Computed values

With r2SCAN, we obtain for Ta5Ni21Pt5Te10 (I4) a shear modulus of 43 GPa and an E-modulus of 108 GPa.

Calculations on SrIr4Ga3Bi (P4/nmm) with r2SCAN yield a shear modulus of 53 GPa and an E-modulus of 132 GPa.

With r2SCAN, we obtain for CsV4O10 (C2/m) a shear modulus of 33 GPa and an E-modulus of 85 GPa.

Calculations on GdTiSiO5 (P-1) with r2SCAN+U yield a formation energy of -3.43 eV/atom.

With PBEsol, we obtain for Ti3CuAu2 (Pmma) a B_0 of 153 GPa.

With r2SCAN, we obtain for Mn4CoCSb4 (I4/m) a shear modulus of 24 GPa and an E-modulus of 62 GPa.

Calculations on BiRh2Te3 (P-3m1) with r2SCAN+D4 yield a net magnetic moment μ of 0.00 μ_B/atom.

Calculations on SbO(AsO4) (P21/c) with r2SCAN+rVV10, averaged at 300 K yield a mean hole effective mass m_h* of 6.58 m_0.

With r2SCAN, we obtain for OsIrSiP7 (Pc) a net magnetic moment μ of 0.00 μ_B/atom.

Calculations on Cu2BeGeSe4 (I-42m) with r2SCAN yield a calculated density of 5.36 g/cm3, an energy above the lowest-energy combination of other phases of 36 meV atom⁻¹ and a cohesive energy (E_coh) of 3.63 eV/atom.

Calculations on the (110) surface plane of Ni2PtCu2Al5 (P4/mmm) (slab: large) with r2SCAN yield a H adsorption energy (r2SCAN) of -0.48 eV, a ΔE_CH3* (r2SCAN) of 0.77 eV and an atomic hydrogen adsorption energy minus CH3 adsorption energy from the r²SCAN meta-GGA of -1.25 eV.

With r2SCAN, we obtain for the (201) surface plane of Sc3TaN4 (Cmmm) (remark: on (201), with the saddle 0.03 eV below the gas) a dissociative adsorption barrier of gas-phase NH3 (r2SCAN) of 0.00 eV.

With HSE06, we obtain for GeSi3C4 (P-43m) a computed band gap of 2.43 eV.

With r2SCAN, we obtain for Nd2MgHfO6 (P21/c) a shear modulus of 83 GPa and an E-modulus of 211 GPa.

Calculations on RbAu(OH)4 (C2/m) with r2SCAN+rVV10 yield a shear modulus of 12 GPa and an E-modulus of 33 GPa.

With r2SCAN+U, we obtain for TiV9O25 (P-1) a formation energy of -2.31 eV/atom.

With r2SCAN+U ΔSCF, scaled to measurement, we obtain for Ba2LaAlO5 (I4/mcm) (remark: in a strongly distorted host) an estimated E_abs (Ce³⁺, lowest 4f→5d) of 3.74 eV.

Calculations on Zr2Nb3AlGeSi2 (P41) with r2SCAN yield a B_0 of 165 GPa.

Calculations on Al4Ge3SiTe4 (R-3m) with HSE06 yield a computed band gap of 1.25 eV.

With r2SCAN+rVV10, we obtain for AgIn3As2Te2 (P-4m2) a formation energy of -0.33 eV/atom.

With r2SCAN, at 300 K with vibrations, we obtain for MoCrAl3Si (C2) a r2SCAN volume at room temperature including vibrational effects of 14.57 Å³/atom.

Calculations on MnIn23As8Se23Br (Cm) with r2SCAN+rVV10 yield a volume of 29.2 Å³/atom.

With HSE06, we obtain for ReN2H (R3m) a computed lowest direct bandgap of 2.76 eV.

With r2SCAN, we obtain for InV5O8 (C2/m) a volume of 12.8 Å³/atom.

Calculations on Rb3Al11O18 (P21/m) with HSE06 yield a computed lowest direct bandgap of 4.91 eV.

Calculations on ZrSe2 (zirconium diselenide) (Fd-3m) with r2SCAN+rVV10 yield a net magnetic moment μ of 0.00 μ_B/atom.

With r2SCAN+rVV10, we obtain for Nb22Se5S6 (C2/m) a formation energy of -0.69 eV/atom.

Calculations on Si5C4 (P-4m2) with r2SCAN yield a volume of 11.6 Å³/atom.

Calculations on the (20-21) surface of Ta4PtZn2 (P6/mmm) with r2SCAN yield a specific surface energy of 2.49 J/m².

Calculations on Mn2FeVN4 (P4/mmm) with r2SCAN yield a shear modulus of 122 GPa and an E-modulus of 309 GPa.

Calculations on Th6Pd16Al7 (Fm-3m) with r2SCAN yield a volume of 18.3 Å³/atom.

Calculations on La2AuSb4 (P-4m2) with PBEsol yield a net magnetic moment μ of 0.00 μ_B/atom.